Computed values

Within transition-state theory on optB88-vdW//r²SCAN+rVV10, trihydrido(trimethylamine)aluminium adsorbed on a full inhibitor layer of butanethiol (bound by BuSH → C4H9S* + ½ H2; 5.6 per nm²), less one molecule per cell, on clean TiN(100) surface (at a gas pressure of 10 Pa, in a 1.78 nm² simulation cell) (remark: not checked against measurements; its electronic state is in doubt; the adsorbed precursor has a lower state, perhaps behind a barrier; the reference layer relaxed to a lower form; with estimated vibrations) is found to have a log10 θ_mol,eq (fractional, non-reactive) at 250 °C of -8.2.
The reaction SiMe3(NHSiMe3) → SiMe3* + NHSiMe3* (with one of the surface's OH pulled off it and onto the Si, so that the unit has no bond to the surface; SiMe3(NHSiMe3) = hexamethyldisilazane) on a-HfO2 (6.7 OH/nm²) (at a gas pressure of 10 Pa, in a 1.19 nm² simulation cell) was studied in transition-state theory on r²SCAN+rVV10 (remark: this method missed its lab check on sticking probabilities; one patch of a glass that a learned potential made; with estimated vibrations), where its log10 of the frequency factor for reaction of the adsorbed molecule in s⁻¹ at 250 °C equals 11.5 and its log10 of the forward rate constant from the adsorbed state (s⁻¹) at 250 °C equals -0.5.
Within transition-state theory on rev-vdW-DF2//r²SCAN+rVV10, the reaction [C8H17O3P]H* + HfCl4 → [C8H17O3P]HfCl3* + HCl at a full inhibitor layer of octylphosphonic acid (bound by OctPO3H2 + OH* → PC8H18O3* + H2O; 4.1 per nm²) on amorphous SiO2 with 4.1 OH per nm² (1.45 nm² cell, gas at 10 Pa) (remark: not checked against measurements; a chelated product may be lower; a higher saddle may lie on the way; from a constrained structure, not a true saddle; one patch of a glass that a learned potential made; the separated products may be too high; the slab has a lower form; the top may be a constrained point on the way into the layer; with estimated vibrations) is found to have a base-10 logarithm of the per-site net rate in s⁻¹ at 150 °C, assuming no competing reactions of -4.6, a base-10 logarithm of the per-site net rate in s⁻¹ at 250 °C, assuming no competing reactions of -3.9 and a base-10 logarithm of the per-site net rate in s⁻¹ at 350 °C, assuming no competing reactions of -3.3.
Within rev-vdW-DF2//r²SCAN+rVV10, the reaction [C6H5N]H* + Hf(NMe2)4 → [C6H5N]Hf(NMe2)3* + HNMe2 (Hf(NMe2)4 = tetrakis(dimethylamido)hafnium) at a full inhibitor layer of aniline (bound by aniline → C6H6N* + ½ H2; 3.7 per nm²), less one molecule per cell, on clean (110) surface of copper (1.08 nm² of surface per supercell) (remark: not checked against measurements) is found to have an apparent activation energy relative to the separated reactants of -0.31 eV, an activation energy Ea referenced to the adsorbed state of 0.81 eV, a final-state energy with products adsorbed, relative to reactants at infinite separation of -0.35 eV and a reaction energy from the separated reactants to the separated products of -0.42 eV.
Within transition-state theory on rev-vdW-DF2//r²SCAN+rVV10, the reaction Al(iBu)3 → C12H26Al* + H* (by C-H scission; Al(iBu)3 = triisobutylaluminium) at a full inhibitor layer of butanethiol (bound by BuSH → C4H9S* + ½ H2; 6.1 per nm²) on bare W(110) (1.48 nm² cell, gas at 10 Pa) (remark: not checked against measurements; from a constrained structure, not a true saddle; the final products' energy is unknown; with estimated vibrations) is found to have a base-10 logarithm of the per-site net rate in s⁻¹ at 150 °C, assuming no competing reactions of -59.0, a base-10 logarithm of the per-site net rate in s⁻¹ at 250 °C, assuming no competing reactions of -48.5 and a base-10 logarithm of the per-site net rate in s⁻¹ at 350 °C, assuming no competing reactions of -41.3.
Within optB88-vdW//r²SCAN+rVV10, the reaction [C4H9S]* + Hf(MeCp)2Me2 → Me* + [C4H9S]Hf(MeCp)2Me (Hf(MeCp)2Me2 = dimethylbis(methylcyclopentadienyl)hafnium) at a full inhibitor layer of butanethiol (bound by BuSH → C4H9S* + ½ H2; 5.7 per nm²), less one molecule per cell, on clean (0001) surface of ruthenium (1.57 nm² of surface per supercell) (remark: not checked against measurements; from a constrained structure, not a true saddle) is found to have an apparent activation energy relative to the separated reactants of 3.82 eV and an activation energy Ea referenced to the adsorbed state of 4.77 eV.